Mn5Ni3O12 [Im-3] by PBE+U → E_f -1.6 eV per atom